First-principles data

## ZnCr<sub>2</sub>O<sub>4</sub> (zinc chromite) (Fd-3m, No. 227), T/K = 300
r2SCAN+U results
frequency ω at which the normalized cumulative κ<sub>L</sub> of 100 nm grains reaches 50%: 120 cm⁻¹
frequency ω at which the normalized cumulative κ<sub>L</sub> of 100 nm grains reaches 90%: 276 cm⁻¹